Calculated properties

Calculations on NaAuO2 (space group Cmcm) (+3% uniaxial strain along [010], other dimensions held) with GGA-PBEsol yield an average electron effective mass of 0.72 m0. Calculations on NaNCO (space group R3m, No. 160) (+2.4% biaxial strain in the (0001) plane) with DFT-LDA yield an average electron effective mass of 0.66 m0. With SCAN+rVV10, we obtain for In4BP5 (space group I-4m2, No. 119) (remark: doubtful) an average electron effective mass of 0.17 m0. Calculations on MgGa2O4 (space group Pnma) (+2.25% shear strain between [100] and [010]) with GGA-PBEsol yield an average electron effective mass of 0.26 m0. With r²SCAN+D3(BJ), we obtain for Hf2SnS5Se (space group P3m1) (-1.5% biaxial strain in the (0001) plane) an average electron effective mass of 0.48 m0. Calculations on Ga2Al4Sb5P (space group P3m1) with MS1 yield an average electron effective mass of 0.15 m0. Calculations on monoclinic tetrathiafulvalene (C6H4S4) (at 1.5 GPa) with rVV10 (remark: doubtful) yield an average electron effective mass of 1.31 m0. Calculations on SnAg2Cl6 (space group R-3, No. 148) (-1% biaxial strain in the (0001) plane) with r²SCAN+D3(BJ) yield an average electron effective mass of 0.61 m0. Calculations on C10H4N4S4 (space group P21/c) (at 4 GPa) with HSE06+D3 yield an average electron effective mass of 2.94 m0. With r²SCAN, we obtain for SnZnY2O6 (space group C2/m, No. 12) an average electron effective mass of 0.44 m0. With r²SCAN, we obtain for Zn3SeTe2 (space group C222, No. 21) an average electron effective mass of 0.09 m0. With HLE17, we obtain for YBr3 (space group R-3, No. 148) (remark: doubtful) an average electron effective mass of 3.39 m0.